Simulation summary

fluorinated monoclinic ZrO2(-111) surface at a F coverage of 18.0 nm⁻², reaction Zr(OiPr)2* + 2 F* → Zr vacancy + ZrF2(OiPr)2(g) at a top Zr atom (originally bonded to 6 F; already out on the surface, 6.4 Å from its lattice site), rebuilt surface structure, A_cell = 1.33 nm²
functional: HSE06-D3(BJ)//r2SCAN+rVV10
remark: not checked against measurements; includes a rearrangement of the surface; the last uptake includes an O atom's return to its site; the surface has many rebuilt forms, and lower ones may exist; the surface is metastable, as it has a lower form
energy required for desorption of the etch product: 3.40 eV

CoCl2(10-14) slab, reaction Co(OH)* + Cl* → Co vacancy + CoCl(OH)(g) at a top Co atom (originally bonded to 5 Cl), 1.49 nm² surface cell
functional: RPBE//r2SCAN+rVV10
remark: not checked against measurements
energy required for desorption of the etch product: 1.24 eV

MgCl2(10-14) slab, reaction Mg(dmae)2* → Mg vacancy + Mg(dmae)2(g) (dmae = 2-dimethylaminoethoxide) at a top Mg atom (originally bonded to 5 Cl), 1.56 nm² surface cell
functional: rev-vdW-DF2//r2SCAN+rVV10
remark: not checked against measurements
energy required for desorption of the etch product: 4.38 eV

HfF4(-111) slab, reaction Hf(CH3)4* → Hf vacancy + Hf(CH3)4(g) at a top Hf atom (originally bonded to 6 F), 1.78 nm² surface cell
functional: rev-vdW-DF2//r2SCAN+rVV10
remark: not checked against measurements
energy required for desorption of the etch product: 1.15 eV

alpha-AlF3 (01-12), 6-fold coordinated site, reaction Al(acnac)3* → Al vacancy + Al(acnac)3(g) (acnac = 4-iminopent-2-en-2-olate) at a top Al atom (originally bonded to 6 F), 1.92 nm² surface cell
functional: ωB97M-V//r2SCAN+rVV10
remark: not checked against measurements; a state may be metastable; crowded by its periodic images
energy required for desorption of the etch product: 4.30 eV

MgF2(110) slab, reaction Mg(dmae)* + F* → Mg vacancy + MgF(dmae)(g) (dmae = 2-dimethylaminoethoxide) at a top Mg atom (originally bonded to 5 F), 1.58 nm² surface cell
functional: RPBE//r2SCAN+rVV10
remark: not checked against measurements
energy required for desorption of the etch product: 3.85 eV

NiF2(110) slab, reaction NiH* + F* → Ni vacancy + NiHF(g) at a top Ni atom (originally bonded to 5 F), 1.20 nm² surface cell
functional: rev-vdW-DF2//r2SCAN+rVV10
remark: not checked against measurements; a structure isn't fully relaxed; its electronic state is in doubt
energy required for desorption of the etch product: 4.65 eV

ZnF2(110) carrying one additional ZnF2 formula unit, reaction ZnBr* + F* → ZnFBr(g) at the added Zn atom (originally bonded to 5 F), 1.65 nm² surface cell
functional: r2SCAN+rVV10
remark: not checked against measurements
energy required for desorption of the etch product: 2.29 eV

ZrF4 (β polymorph), (-111) surface, reaction ZrBr4* → Zr vacancy + ZrBr4(g) at a top Zr atom (originally bonded to 6 F), 1.80 nm² surface cell
functional: RPBE//r2SCAN+rVV10
remark: not checked against measurements; a state may be metastable
energy required for desorption of the etch product: -1.85 eV

SnF4(001), reaction Sn(OH)* + 3 F* → Sn vacancy + SnF3(OH)(g) at a top Sn atom (originally bonded to 6 F), 1.65 nm² cell
functional: rev-vdW-DF2//r2SCAN+rVV10
remark: not checked against measurements
energy required for desorption of the etch product: 3.59 eV

LaCl3(10-10) slab, reaction La(Me2amd)* + 2 Cl* → La vacancy + LaCl2(Me2amd)(g) (Me2amd = N,N'-dimethylacetamidinate) at a top La atom (originally bonded to 8 Cl), 1.96 nm² surface cell
functional: r2SCAN+rVV10
remark: not checked against measurements
energy required for desorption of the etch product: 4.56 eV

MnCl2(10-14) slab, reaction Mn(THF)* + 2 Cl* → Mn vacancy + MnCl2(THF)(g) at a top Mn atom (originally bonded to 5 Cl), 1.58 nm² surface cell
functional: rev-vdW-DF2//r2SCAN+rVV10
remark: not checked against measurements
energy required for desorption of the etch product: 2.32 eV

SrF2(111) slab, reaction SrBr2* → Sr vacancy + SrBr2(g) at a top Sr atom (originally bonded to 7 F), 1.29 nm² surface cell
functional: RPBE//r2SCAN+rVV10
remark: not checked against measurements; a state may be metastable
energy required for desorption of the etch product: 4.41 eV

adsorbate-free rutile-type SnO2(110), reaction Sn(tfac)4* + 4 H* (on O) → Sn vacancy holding 4 H + Sn(tfac)4(g) (tfac = trifluoroacetylacetonate) at a top Sn atom (originally bonded to 5 O), 1.29 nm² surface cell
functional: ωB97M-V//r2SCAN+rVV10
remark: not checked against measurements; a state may be metastable; crowded by its periodic images; sensitive to the slab's thickness
energy required for desorption of the etch product: 4.06 eV

(01-12) CrF3 at the fivefold site, reaction CrCl3* → Cr vacancy + CrCl3(g) at a top Cr atom (originally bonded to 5 F), 1.27 nm² surface cell
functional: HSE06-D3(BJ)//r2SCAN+rVV10
remark: not checked against measurements; a state may be metastable; includes a rearrangement of the surface
energy required for desorption of the etch product: 4.06 eV

FeCl2(10-14) slab, reaction Fe(py)2* + 2 Cl* → Fe vacancy + FeCl2(py)2(g) (py = pyridine) at a top Fe atom (originally bonded to 5 Cl), 1.50 nm² surface cell
functional: RPBE//r2SCAN+rVV10
remark: not checked against measurements; includes a rearrangement of the surface; its electronic state is in doubt; the vacancy's form may be peculiar to r2SCAN+rVV10
energy required for desorption of the etch product: -0.87 eV

ScF3(100) (6-fold coordinated site), reaction ScBr2* + F* → Sc vacancy + ScFBr2(g) at a top Sc atom (originally bonded to 6 F), 1.62 nm² surface cell
functional: ωB97M-V//r2SCAN+rVV10
remark: not checked against measurements; includes a rearrangement of the surface; the vacancy's form may be peculiar to r2SCAN+rVV10
energy required for desorption of the etch product: 4.89 eV

CuI(110), reaction Cu(CH3)* → Cu vacancy + Cu(CH3)(g) at a top Cu atom (originally bonded to 3 I), 1.52 nm² cell
functional: rev-vdW-DF2//r2SCAN+rVV10
remark: not checked against measurements; includes a rearrangement of the surface; the vacancy's form may be peculiar to r2SCAN+rVV10
energy required for desorption of the etch product: 2.21 eV

fluorinated α-Al2O3(0001), θ(F) = 10.2 nm⁻², reaction Al(OiPr)3* → Al vacancy + Al(OiPr)3(g) at a top Al atom (originally bonded to 3 F and 3 O), rebuilt surface structure, A_cell = 1.37 nm²
functional: RPBE//r2SCAN+rVV10
remark: not checked against measurements; the surface has many rebuilt forms, and lower ones may exist
energy required for desorption of the etch product: 3.46 eV